DFT results

* alpha-cristobalite SiO2 (101) surface carrying 4.9 × 10¹⁴ single silanols/cm², band of the antisymmetric Mo-C stretch of C bonded to Mo and O (mixed with the skeletal bend at C bonded to Mo and O; skeletal bend at Mo bonded to five C and O; 3 modes per cell) at the reacting site after the step Mo(CO)6 → Mo(CO)5* + CO, in-plane cell area of 1.6 nm²: r2SCAN+rVV10 (remark: such values missed their lab check in r2SCAN+rVV10; the product may have lower forms; less sure, as it couples to atoms that were held) ω_harm (intensity-weighted mean) 370 cm⁻¹, harmonic frequency with H replaced by D 372 cm⁻¹